We ran HSE on trigonal NaLiTa2S4 in P-3m1 and found that its calculated widest gap near the Fermi level is 1.071 eV and its calculated gap between filled and empty levels is 1.071 eV. We ran evGW0@r²SCAN on rock-salt SrS in Fm-3m and found that its calculated widest gap near the Fermi level is 4.194 eV and its calculated gap between filled and empty levels is 4.194 eV. As measured, SrS (Fm-3m) has a band gap of 4.3 eV (face-centred cubic).